Tl₃BSe₃ (P2₁/m, monoclinic); r2SCAN+rVV10; number of electrons in occupied 6s states per Tl atom: 1.8; band center ε_6s − E_VBM of occupied Tl states: -4.75 eV; number of electrons in occupied 6p states per Tl atom: 1.0; number of electrons in occupied 2p states per B atom: 2.3; number of electrons in occupied 4p states per Se atom: 4.4; band center ε_4p − E_VBM of occupied Se states: -2.47 eV
MgCu₂F₈ (P2₁/c, monoclinic); r2SCAN meta-GGA; number of electrons in occupied 3d states per Cu atom: 8.8; band center ε_3d − E_VBM of occupied Cu states: -2.41 eV; number of electrons in occupied 2p states per F atom: 5.6; band center ε_2p − E_VBM of occupied F states: -2.53 eV
C14H12Cl2N2 (P21/c); r2SCAN+rVV10; number of electrons in occupied 2p states per C atom: 2.8; band center ε_2p − E_VBM of occupied C states: -4.80 eV; number of electrons in occupied 1s states per H atom: 0.7; band center ε_1s − E_VBM of occupied H states: -5.31 eV; number of electrons in occupied 2p states per N atom: 3.1; band center ε_2p − E_VBM of occupied N states: -4.14 eV
Na2CuHgBr6 (P1); r2SCAN+U+rVV10; number of electrons in occupied 3d states per Cu atom: 9.5; band center ε_3d − E_VBM of occupied Cu states: -3.31 eV; number of electrons in occupied 5d states per Hg atom: 9.9; band center ε_5d − E_VBM of occupied Hg states: -5.96 eV; number of electrons in occupied 4p states per Br atom: 5.6; band center ε_4p − E_VBM of occupied Br states: -1.68 eV
SnAg₄Sr₂Ge₃ (P-4m2, tetragonal); r2SCAN meta-GGA; number of electrons in occupied 4d states per Ag atom: 9.8; occupied Ag 4d band center relative to the Fermi level: -5.14 eV; number of electrons in occupied 5s states per Sn atom: 1.6; occupied Sn 5s band center relative to the Fermi level: -7.20 eV; number of electrons in occupied 5p states per Sn atom: 3.0; occupied Sn 5p band center relative to the Fermi level: -2.85 eV
WTlNaF₆ (P-31c, trigonal); r2SCAN+U; number of electrons in occupied 2p states per F atom: 5.6; band center ε_2p − E_VBM of occupied F states: -5.09 eV
RbSrSiO₄H (P2₁, monoclinic); r2SCAN meta-GGA; number of electrons in occupied 2p states per O atom: 5.2; band center ε_2p − E_VBM of occupied O states: -2.02 eV
Ru₃MgY₄ (P4/mmm, tetragonal); r2SCAN meta-GGA; number of electrons in occupied 4d states per Y atom: 2.1; occupied Y 4d band center relative to the Fermi level: -1.87 eV; number of electrons in occupied 4d states per Ru atom: 7.5; occupied Ru 4d band center relative to the Fermi level: -1.63 eV
CuCoSb₂ (P-3m1, trigonal); r2SCAN meta-GGA; number of electrons in occupied 5p states per Sb atom: 3.5; occupied Sb 5p band center relative to the Fermi level: -3.79 eV
Bi₄InBa₄ (P4₂/nmc, tetragonal); r2SCAN+rVV10; number of electrons in occupied 5p states per Ba atom: 6.0; occupied Ba 5p band center relative to the Fermi level: -13.41 eV; number of electrons in occupied 5s states per In atom: 1.2; occupied In 5s band center relative to the Fermi level: -5.59 eV; number of electrons in occupied 5p states per In atom: 2.1; number of electrons in occupied 6s states per Bi atom: 1.8
GaIn₂Ca₇ (C2/c, monoclinic); r2SCAN meta-GGA; number of electrons in occupied 5s states per In atom: 1.6; occupied In 5s band center relative to the Fermi level: -5.23 eV; number of electrons in occupied 5p states per In atom: 3.7; occupied In 5p band center relative to the Fermi level: -1.09 eV; number of electrons in occupied 4s states per Ga atom: 1.7; occupied Ga 4s band center relative to the Fermi level: -5.66 eV
PdCoAs (P4/nmm, tetragonal); r2SCAN meta-GGA; number of electrons in occupied 4p states per As atom: 3.6; occupied As 4p band center relative to the Fermi level: -5.32 eV
AlCo₃Zr₂ (P6₃/mmc, hexagonal); r2SCAN meta-GGA; number of electrons in occupied 4d states per Zr atom: 3.2; occupied Zr 4d band center relative to the Fermi level: -2.30 eV; number of electrons in occupied 3d states per Co atom: 7.8; occupied Co 3d band center relative to the Fermi level: -2.09 eV; number of electrons in occupied 3p states per Al atom: 2.5; occupied Al 3p band center relative to the Fermi level: -3.13 eV
Tl₂Cs₃I₂Br₅ (I4/mmm, tetragonal); r2SCAN+rVV10; number of electrons in occupied 5p states per Cs atom: 6.0; occupied Cs 5p band center relative to the Fermi level: -8.18 eV; number of electrons in occupied 6s states per Tl atom: 1.5; occupied Tl 6s band center relative to the Fermi level: -5.29 eV; number of electrons in occupied 6p states per Tl atom: 1.3; number of electrons in occupied 5p states per I atom: 5.5
Rh2AgSn2 (P4/mbm); r2SCAN meta-GGA; number of electrons in occupied 4d states per Rh atom: 8.5; occupied Rh 4d band center relative to the Fermi level: -2.82 eV; number of electrons in occupied 4d states per Ag atom: 9.8; occupied Ag 4d band center relative to the Fermi level: -4.88 eV; number of electrons in occupied 5s states per Sn atom: 1.3; occupied Sn 5s band center relative to the Fermi level: -8.57 eV
CuHf4N3 (R-3m); r2SCAN meta-GGA; number of electrons in occupied 3d states per Cu atom: 9.7; occupied Cu 3d band center relative to the Fermi level: -3.26 eV; number of electrons in occupied 5d states per Hf atom: 2.6; occupied Hf 5d band center relative to the Fermi level: -3.83 eV; number of electrons in occupied 2p states per N atom: 4.1; occupied N 2p band center relative to the Fermi level: -5.96 eV
CsSn₂As₃O₁₂ (R-3c, rhombohedral); r2SCAN meta-GGA; number of electrons in occupied 5p states per Cs atom: 6.0; band center ε_5p − E_VBM of occupied Cs states: -5.00 eV; number of electrons in occupied 5s states per Sn atom: 0.6; band center ε_5s − E_VBM of occupied Sn states: -7.34 eV; number of electrons in occupied 5p states per Sn atom: 0.9; band center ε_5p − E_VBM of occupied Sn states: -4.70 eV
TbBS3 (Pna21); r2SCAN meta-GGA; number of electrons in occupied 5d states per Tb atom: 1.7; number of electrons in occupied 2p states per B atom: 2.2; number of electrons in occupied 3p states per S atom: 4.5; band center ε_3p − E_VBM of occupied S states: -2.42 eV
Mn₂YbSi₂ (I4/mmm, tetragonal); r2SCAN meta-GGA; number of electrons in occupied 3p states per Si atom: 3.2; occupied Si 3p band center relative to the Fermi level: -3.35 eV
V₄OF₁₁ (P1, triclinic); r2SCAN+U; number of electrons in occupied 3d states per V atom: 2.9; band center ε_3d − E_VBM of occupied V states: -2.88 eV; number of electrons in occupied 2p states per O atom: 4.6; band center ε_2p − E_VBM of occupied O states: -3.85 eV; number of electrons in occupied 2p states per F atom: 5.6; band center ε_2p − E_VBM of occupied F states: -5.10 eV
AlGa₈Pt₆ (R-3, rhombohedral); r2SCAN meta-GGA; number of electrons in occupied 3p states per Al atom: 2.0; occupied Al 3p band center relative to the Fermi level: -4.89 eV
Ga₃Rh₂Co (P4/mmm, tetragonal); r2SCAN meta-GGA; number of electrons in occupied 4p states per Ga atom: 2.2; occupied Ga 4p band center relative to the Fermi level: -4.76 eV
LiInS2 (Pna21); r2SCAN meta-GGA; number of electrons in occupied 5s states per In atom: 0.9; band center ε_5s − E_VBM of occupied In states: -5.62 eV; number of electrons in occupied 5p states per In atom: 1.5; number of electrons in occupied 3p states per S atom: 4.9; band center ε_3p − E_VBM of occupied S states: -1.50 eV
C₃H₁₀CdNO₇P (Cc, monoclinic); r2SCAN+rVV10; number of electrons in occupied 2p states per N atom: 3.6; band center ε_2p − E_VBM of occupied N states: -6.90 eV; number of electrons in occupied 1s states per H atom: 0.5; band center ε_1s − E_VBM of occupied H states: -5.93 eV; number of electrons in occupied 4d states per Cd atom: 10; band center ε_4d − E_VBM of occupied Cd states: -5.57 eV
C₁₈H₁₅NO₂ (P-1, triclinic); r2SCAN+rVV10; number of electrons in occupied 2p states per N atom: 3.3; band center ε_2p − E_VBM of occupied N states: -5.30 eV
Cu₅Ni₆Sb (P2/m, monoclinic); r2SCAN meta-GGA; number of electrons in occupied 3d states per Ni atom: 9.0; occupied Ni 3d band center relative to the Fermi level: -1.60 eV; number of electrons in occupied 3d states per Cu atom: 9.7; occupied Cu 3d band center relative to the Fermi level: -2.91 eV; number of electrons in occupied 5s states per Sb atom: 1.6; occupied Sb 5s band center relative to the Fermi level: -11.07 eV
Ag₂CaSrSb₂ (P-3m1, trigonal); r2SCAN+rVV10; number of electrons in occupied 4d states per Ag atom: 9.9; band center ε_4d − E_VBM of occupied Ag states: -5.65 eV; number of electrons in occupied 5s states per Sb atom: 1.7; band center ε_5s − E_VBM of occupied Sb states: -10.05 eV; number of electrons in occupied 5p states per Sb atom: 4.6; band center ε_5p − E_VBM of occupied Sb states: -2.90 eV
Pt₃Co₃Zr₂ (Pmmm, orthorhombic); r2SCAN meta-GGA; number of electrons in occupied 4d states per Zr atom: 3.1; occupied Zr 4d band center relative to the Fermi level: -3.35 eV; number of electrons in occupied 3d states per Co atom: 7.8; occupied Co 3d band center relative to the Fermi level: -1.98 eV; number of electrons in occupied 5d states per Pt atom: 8.9; occupied Pt 5d band center relative to the Fermi level: -4.07 eV
Mo₅V₆Si (Immm, orthorhombic); r2SCAN meta-GGA; number of electrons in occupied 3d states per V atom: 3.9; occupied V 3d band center relative to the Fermi level: -1.83 eV; number of electrons in occupied 4d states per Mo atom: 5.4; occupied Mo 4d band center relative to the Fermi level: -2.33 eV; number of electrons in occupied 3p states per Si atom: 3.1; occupied Si 3p band center relative to the Fermi level: -3.89 eV
AcKTe₂ (P6₃/mmc, hexagonal); r2SCAN+rVV10; number of electrons in occupied 3p states per K atom: 6.0; band center ε_3p − E_VBM of occupied K states: -13.43 eV; number of electrons in occupied 6d states per Ac atom: 1.8; number of electrons in occupied 5f states per Ac atom: 0.4; band center ε_5f − E_VBM of occupied Ac states: -1.74 eV; number of electrons in occupied 5s states per Te atom: 1.7
AlZn₃Au₄Ba₂ (P-4m2, tetragonal); r2SCAN meta-GGA; number of electrons in occupied 5p states per Ba atom: 6.0; occupied Ba 5p band center relative to the Fermi level: -13.70 eV; number of electrons in occupied 5d states per Au atom: 9.8; occupied Au 5d band center relative to the Fermi level: -4.81 eV; number of electrons in occupied 3d states per Zn atom: 10; occupied Zn 3d band center relative to the Fermi level: -7.51 eV
Fe₂CuRbCl₈ (C2/m, monoclinic); r2SCAN+U+rVV10; number of electrons in occupied 4p states per Rb atom: 6.0; band center ε_4p − E_VBM of occupied Rb states: -10.29 eV; number of electrons in occupied 3d states per Cu atom: 9.7; band center ε_3d − E_VBM of occupied Cu states: -0.95 eV; number of electrons in occupied 3d states per Fe atom: 5.9; band center ε_3d − E_VBM of occupied Fe states: -6.61 eV